Calculated properties

We ran PBEsol on the jump of one host Si atom into a neighboring Si vacancy in Mo5Si3 (I4/mcm) (2.45 Å jump with fractional vector 0, 0, -0.5, from the 4a Si site to an equivalent one) (remark: not checked against measurements) and found that its energy barrier Eb is 0.92 eV.